Computed values

gas-phase dissociation ZnEt2(PMe3)⁺ → ZnEt(PMe3)⁺ + C2H5 by ωB97M-V//ωB97X-D3(BJ) (remark: not checked against measurements) → dissociation energy at 0 K 0.51 eV
gas-phase fragmentation of the loose ion–neutral complex BH3(OH2)⁻ to H⁻ + BH2(OH2) by ωB97M-V//ωB97X-D3(BJ) (remark: not checked against measurements; the ion is at best metastable; a dipole-bound anion wouldn't show in this basis) → dissociation energy at 0 K 3.63 eV
gas-phase elimination of an atomic oxygen anion from TeOBr2⁻ to leave TeBr2 by ωB97M-V//ωB97X-D3(BJ) (remark: not checked against measurements) → dissociation energy at 0 K 4.80 eV
SiF2 + SiH3⁺ product channel in the gas-phase dissociation of Si(SiH3)F2⁺ by ωB97M-V//ωB97X-D3(BJ) (remark: not checked against measurements) → dissociation energy at 0 K 1.69 eV
cleavage of free SOBr2⁺ into SBr2 and O with the charge retained on the O fragment by ωB97M-V//ωB97X-D3(BJ) (remark: not checked against measurements) → dissociation energy at 0 K 7.68 eV
fragmentation of gaseous CH2FCF3⁺ to CF3CHF⁺ and a neutral H atom, parent molecule: 1,1,1,2-tetrafluoroethane by ωB97M-V//ωB97X-D3(BJ) (remark: not checked against measurements) → dissociation energy at 0 K 1.93 eV
gas-phase dissociation ZnH(OMe)⁺ → Zn(OMe) + H⁺ by ωB97M-V//ωB97X-D3(BJ) (remark: not checked against measurements) → dissociation energy at 0 K 7.63 eV
gas-phase dissociation AlMe(nPr)⁺ → AlMe + nPr⁺ (rearranged) by ωB97M-V//ωB97X-D3(BJ) (remark: not checked against measurements) → dissociation energy at 0 K 2.90 eV
gas-phase dissociation TaF5(PH3)⁺ (in loosely held pieces) → TaF4(PH3)⁺ + F by ωB97M-V//ωB97X-D3(BJ) (remark: not checked against measurements) → dissociation energy at 0 K 2.96 eV
gas-phase dissociation Hhfac⁺ → CF3C(OH)CHCO⁺ + CF3, parent molecule: hexafluoroacetylacetone (enol) by ωB97M-V//ωB97X-D3(BJ) (remark: not checked against measurements) → dissociation energy at 0 K 0.43 eV
cleavage of free GeOCl⁺ into GeCl and O with the charge retained on the O fragment by ωB97M-V//ωB97X-D3(BJ) (remark: not checked against measurements) → dissociation energy at 0 K 8.21 eV
bond cleavage in isolated CrS⁻ to give Cr + S⁻ by ωB97M-V//ωB97X-D3(BJ) (remark: not checked against measurements) → dissociation energy at 0 K 2.64 eV